| compound | case | method | remark | iridium 4f7/2 electron binding energy below the Fermi level after calibration against a single experimental peak [eV] | Ir 4f7/2 relative binding energy (substrate line set to zero) [eV] | initial-state contribution to the Ir 4f7/2 core-level shift relative to the substrate peak [eV] | final-state contribution to the Ir 4f7/2 core-level shift relative to the substrate peak [eV] |
|---|---|---|---|---|---|---|---|
| Ir(111)-(2×2) with 0.25 ML of O in fcc sites | surface Ir atom (bonded to 9 Ir, and to C of the adsorbate; 1.2 Å below the adsorbate-free surface's top heavy atom) beside intact adsorbed pyrrole, areal coverage of 0.98 per square nanometer | r²SCAN ΔSCF on r²SCAN+rVV10 geometries | its lab check passed, but had no case like this; a bond of the surface opens | 60.68 | -0.13 | -0.26 | 0.13 |